DFT results

Formula, Space group, Functional, Result
La6Cu5Au, Immm, DFT-r2SCAN, plasma energy 4.55 eV; root mean square (RMS) electron velocity on the Fermi surface 5.46 ×10⁵ m/s; ρ_0λ product 13.6 ×10⁻¹⁶ Ω m²; minimum plasma energy ħω_p 4.41 eV; maximum plasma energy ħω_p 4.77 eV; resistivity–mean free path product along the best axis 12.4 ×10⁻¹⁶ Ω m²
SrY4Se6, Cmcm, r²SCAN+rVV10, plasma energy 2.64 eV; root mean square (RMS) electron velocity on the Fermi surface 4.85 ×10⁵ m/s; ρ_0λ product 36.3 ×10⁻¹⁶ Ω m²; minimum plasma energy ħω_p 0.57 eV; maximum plasma energy ħω_p 3.23 eV; resistivity–mean free path product along the best axis 24.7 ×10⁻¹⁶ Ω m²
SrNi2Rh, Pmmn, DFT-r2SCAN, plasma energy 2.35 eV; root mean square (RMS) electron velocity on the Fermi surface 2.04 ×10⁵ m/s; ρ_0λ product 22.8 ×10⁻¹⁶ Ω m²; minimum plasma energy ħω_p 0.95 eV; maximum plasma energy ħω_p 2.91 eV; resistivity–mean free path product along the best axis 14.2 ×10⁻¹⁶ Ω m²
HoAuSn, P63mc, DFT-r2SCAN, plasma energy 1.69 eV; root mean square (RMS) electron velocity on the Fermi surface 4.62 ×10⁵ m/s; ρ_0λ product 102 ×10⁻¹⁶ Ω m²; minimum plasma energy ħω_p 1.11 eV; maximum plasma energy ħω_p 1.92 eV; resistivity–mean free path product along the best axis 84.8 ×10⁻¹⁶ Ω m²
Rh3In3Ga, R-3m, DFT-r2SCAN, plasma energy 3.83 eV; root mean square (RMS) electron velocity on the Fermi surface 4.20 ×10⁵ m/s; ρ_0λ product 16.5 ×10⁻¹⁶ Ω m²; minimum plasma energy ħω_p 3.79 eV; maximum plasma energy ħω_p 3.85 eV; resistivity–mean free path product along the best axis 16.5 ×10⁻¹⁶ Ω m²
Sn3Sb2As, I4/mmm, r²SCAN+rVV10, plasma energy 7.70 eV; root mean square (RMS) electron velocity on the Fermi surface 13.0 ×10⁵ m/s; ρ_0λ product 11.4 ×10⁻¹⁶ Ω m²; minimum plasma energy ħω_p 7.62 eV; maximum plasma energy ħω_p 7.86 eV; resistivity–mean free path product along the best axis 11.1 ×10⁻¹⁶ Ω m²
B20 AuBe, -, DFT-r2SCAN, plasma energy 5.27 eV; root mean square (RMS) electron velocity on the Fermi surface 6.98 ×10⁵ m/s; ρ_0λ product 13.6 ×10⁻¹⁶ Ω m²
Ba2PdAuBi2, P-6m2, r²SCAN+rVV10, plasma energy 2.91 eV; root mean square (RMS) electron velocity on the Fermi surface 6.60 ×10⁵ m/s; ρ_0λ product 39.2 ×10⁻¹⁶ Ω m²; minimum plasma energy ħω_p 0.26 eV; maximum plasma energy ħω_p 3.56 eV; resistivity–mean free path product along the best axis 26.3 ×10⁻¹⁶ Ω m²
Ca4Pd3, C2/c, DFT-r2SCAN, plasma energy 3.08 eV; root mean square (RMS) electron velocity on the Fermi surface 4.47 ×10⁵ m/s; ρ_0λ product 25.2 ×10⁻¹⁶ Ω m²; minimum plasma energy ħω_p 2.66 eV; maximum plasma energy ħω_p 3.64 eV; resistivity–mean free path product along the best axis 17.9 ×10⁻¹⁶ Ω m²
ordered AgIn0.5Ga0.5, R3m, DFT-r2SCAN, plasma energy 8.18 eV; root mean square (RMS) electron velocity on the Fermi surface 12.1 ×10⁵ m/s; ρ_0λ product 9.26 ×10⁻¹⁶ Ω m²; minimum plasma energy ħω_p 7.41 eV; maximum plasma energy ħω_p 8.54 eV; resistivity–mean free path product along the best axis 8.44 ×10⁻¹⁶ Ω m²
MnRh4Sn2, R-3m, DFT-r2SCAN, plasma energy 3.95 eV; root mean square (RMS) electron velocity on the Fermi surface 5.37 ×10⁵ m/s; ρ_0λ product 17.8 ×10⁻¹⁶ Ω m²; minimum plasma energy ħω_p 2.62 eV; maximum plasma energy ħω_p 4.47 eV; resistivity–mean free path product along the best axis 14.3 ×10⁻¹⁶ Ω m²
Hf2Rh4Pt2B, I4/mmm, DFT-r2SCAN, plasma energy 3.14 eV; root mean square (RMS) electron velocity on the Fermi surface 3.14 ×10⁵ m/s; ρ_0λ product 17.4 ×10⁻¹⁶ Ω m²; minimum plasma energy ħω_p 3.07 eV; maximum plasma energy ħω_p 3.17 eV; resistivity–mean free path product along the best axis 16.6 ×10⁻¹⁶ Ω m²
ScZnAlSn, Pmmm, DFT-r2SCAN, plasma energy 5.97 eV; root mean square (RMS) electron velocity on the Fermi surface 8.08 ×10⁵ m/s; ρ_0λ product 12.3 ×10⁻¹⁶ Ω m²; minimum plasma energy ħω_p 5.74 eV; maximum plasma energy ħω_p 6.21 eV; resistivity–mean free path product along the best axis 10.8 ×10⁻¹⁶ Ω m²
Ti2NiPdCu2Al2, P-4m2, DFT-r2SCAN, plasma energy 3.16 eV; root mean square (RMS) electron velocity on the Fermi surface 3.46 ×10⁵ m/s; ρ_0λ product 17.8 ×10⁻¹⁶ Ω m²; minimum plasma energy ħω_p 3.13 eV; maximum plasma energy ħω_p 3.18 eV; resistivity–mean free path product along the best axis 17.5 ×10⁻¹⁶ Ω m²
Mg3PdCu, Cmcm, DFT-r2SCAN, plasma energy 7.16 eV; root mean square (RMS) electron velocity on the Fermi surface 10.4 ×10⁵ m/s; ρ_0λ product 10.2 ×10⁻¹⁶ Ω m²; minimum plasma energy ħω_p 6.70 eV; maximum plasma energy ħω_p 7.41 eV; resistivity–mean free path product along the best axis 9.55 ×10⁻¹⁶ Ω m²
La8Sb3PTe4, R-3m, r²SCAN+rVV10, plasma energy 3.13 eV; root mean square (RMS) electron velocity on the Fermi surface 5.30 ×10⁵ m/s; ρ_0λ product 28.2 ×10⁻¹⁶ Ω m²; minimum plasma energy ħω_p 2.99 eV; maximum plasma energy ħω_p 3.20 eV; resistivity–mean free path product along the best axis 27.2 ×10⁻¹⁶ Ω m²
Hf2RuIr, Cmcm, DFT-r2SCAN, plasma energy 4.25 eV; root mean square (RMS) electron velocity on the Fermi surface 5.04 ×10⁵ m/s; ρ_0λ product 14.9 ×10⁻¹⁶ Ω m²; minimum plasma energy ħω_p 3.05 eV; maximum plasma energy ħω_p 4.92 eV; resistivity–mean free path product along the best axis 11.8 ×10⁻¹⁶ Ω m²
Sr3Ag4Zn4, Immm, DFT-r2SCAN, plasma energy 4.40 eV; root mean square (RMS) electron velocity on the Fermi surface 5.82 ×10⁵ m/s; ρ_0λ product 16.3 ×10⁻¹⁶ Ω m²; minimum plasma energy ħω_p 4.16 eV; maximum plasma energy ħω_p 4.68 eV; resistivity–mean free path product along the best axis 14.0 ×10⁻¹⁶ Ω m²
BaMgGa3, Cmcm, DFT-r2SCAN, plasma energy 3.34 eV; root mean square (RMS) electron velocity on the Fermi surface 4.96 ×10⁵ m/s; ρ_0λ product 22.9 ×10⁻¹⁶ Ω m²; minimum plasma energy ħω_p 2.61 eV; maximum plasma energy ħω_p 4.26 eV; resistivity–mean free path product along the best axis 14.4 ×10⁻¹⁶ Ω m²
Ti2RuGa2, P4/mbm, DFT-r2SCAN, plasma energy 1.17 eV; root mean square (RMS) electron velocity on the Fermi surface 2.30 ×10⁵ m/s; ρ_0λ product 87.8 ×10⁻¹⁶ Ω m²; minimum plasma energy ħω_p 1.02 eV; maximum plasma energy ħω_p 1.44 eV; resistivity–mean free path product along the best axis 59.6 ×10⁻¹⁶ Ω m²
Sc4HfIn5, P4/mmm, DFT-r2SCAN, plasma energy 3.56 eV; root mean square (RMS) electron velocity on the Fermi surface 4.51 ×10⁵ m/s; ρ_0λ product 19.1 ×10⁻¹⁶ Ω m²; minimum plasma energy ħω_p 2.22 eV; maximum plasma energy ħω_p 4.07 eV; resistivity–mean free path product along the best axis 14.9 ×10⁻¹⁶ Ω m²
La2AuGa2, C2/m, DFT-r2SCAN, plasma energy 2.19 eV; root mean square (RMS) electron velocity on the Fermi surface 2.59 ×10⁵ m/s; ρ_0λ product 29.2 ×10⁻¹⁶ Ω m²; minimum plasma energy ħω_p 1.65 eV; maximum plasma energy ħω_p 2.60 eV; resistivity–mean free path product along the best axis 23.3 ×10⁻¹⁶ Ω m²
ordered AuIn0.5Ga1.5, P-4m2, DFT-r2SCAN, plasma energy 7.30 eV; root mean square (RMS) electron velocity on the Fermi surface 11.8 ×10⁵ m/s; ρ_0λ product 11.4 ×10⁻¹⁶ Ω m²; minimum plasma energy ħω_p 7.26 eV; maximum plasma energy ħω_p 7.32 eV; resistivity–mean free path product along the best axis 11.3 ×10⁻¹⁶ Ω m²
SrCa2Pd6Pt3, R-3m, DFT-r2SCAN, plasma energy 3.03 eV; root mean square (RMS) electron velocity on the Fermi surface 3.16 ×10⁵ m/s; ρ_0λ product 19.2 ×10⁻¹⁶ Ω m²; minimum plasma energy ħω_p 2.76 eV; maximum plasma energy ħω_p 3.15 eV; resistivity–mean free path product along the best axis 17.5 ×10⁻¹⁶ Ω m²
ScPd2Bi, Fm-3m, DFT-r2SCAN, plasma energy 3.43 eV; root mean square (RMS) electron velocity on the Fermi surface 5.11 ×10⁵ m/s; ρ_0λ product 23.6 ×10⁻¹⁶ Ω m²
Hf3NbAl2C2, P3m1, DFT-r2SCAN, plasma energy 3.48 eV; root mean square (RMS) electron velocity on the Fermi surface 4.89 ×10⁵ m/s; ρ_0λ product 21.8 ×10⁻¹⁶ Ω m²; minimum plasma energy ħω_p 2.50 eV; maximum plasma energy ħω_p 3.88 eV; resistivity–mean free path product along the best axis 18.7 ×10⁻¹⁶ Ω m²
Ti5CrGa2, P-4m2, DFT-r2SCAN, plasma energy 1.80 eV; root mean square (RMS) electron velocity on the Fermi surface 1.48 ×10⁵ m/s; ρ_0λ product 25.1 ×10⁻¹⁶ Ω m²; minimum plasma energy ħω_p 1.59 eV; maximum plasma energy ħω_p 1.90 eV; resistivity–mean free path product along the best axis 24.1 ×10⁻¹⁶ Ω m²
Mg2Pd3Ag, P4/mmm, DFT-r2SCAN, plasma energy 6.55 eV; root mean square (RMS) electron velocity on the Fermi surface 10.5 ×10⁵ m/s; ρ_0λ product 12.6 ×10⁻¹⁶ Ω m²; minimum plasma energy ħω_p 6.13 eV; maximum plasma energy ħω_p 7.32 eV; resistivity–mean free path product along the best axis 10.0 ×10⁻¹⁶ Ω m²
Ba2NiPdN, P4/mmm, DFT-r2SCAN, plasma energy 3.05 eV; root mean square (RMS) electron velocity on the Fermi surface 4.90 ×10⁵ m/s; ρ_0λ product 26.4 ×10⁻¹⁶ Ω m²; minimum plasma energy ħω_p 1.83 eV; maximum plasma energy ħω_p 4.61 eV; resistivity–mean free path product along the best axis 11.7 ×10⁻¹⁶ Ω m²
V6CoIr5, C2/m, DFT-r2SCAN, plasma energy 2.93 eV; root mean square (RMS) electron velocity on the Fermi surface 2.95 ×10⁵ m/s; ρ_0λ product 18.4 ×10⁻¹⁶ Ω m²; minimum plasma energy ħω_p 1.92 eV; maximum plasma energy ħω_p 3.93 eV; resistivity–mean free path product along the best axis 10.2 ×10⁻¹⁶ Ω m²
MnSc3Se6, R3, DFT-r2SCAN, plasma energy 1.31 eV; root mean square (RMS) electron velocity on the Fermi surface 1.96 ×10⁵ m/s; ρ_0λ product 59.3 ×10⁻¹⁶ Ω m²; minimum plasma energy ħω_p 1.22 eV; maximum plasma energy ħω_p 1.47 eV; resistivity–mean free path product along the best axis 47.9 ×10⁻¹⁶ Ω m²
Y2Ni3AuSi4, P-4m2, DFT-r2SCAN, plasma energy 4.92 eV; root mean square (RMS) electron velocity on the Fermi surface 6.31 ×10⁵ m/s; ρ_0λ product 13.0 ×10⁻¹⁶ Ω m²; minimum plasma energy ħω_p 3.95 eV; maximum plasma energy ħω_p 5.35 eV; resistivity–mean free path product along the best axis 10.9 ×10⁻¹⁶ Ω m²